DFT results

According to GGA-PBEsol, an isolated sheet of MnBr2 (on the lattice of FeBr2) has an ionization energy of 5.48 eV. According to revTPSS, a sheet of InS has an ionization energy of 6.51 eV. At the GGA-PBE level, a sheet of InSe (+2% uniaxial strain along a shortest lattice vector) shows an ionization energy of 5.47 eV. At the PBEsol+U level, an isolated sheet of CuCl2 (-3% uniaxial strain in its plane, at right angles to a shortest lattice vector) (remark: doubtful: it relaxed to a cell whose proportions differ from the given one's by over 8%) shows an ionization energy of 7.04 eV.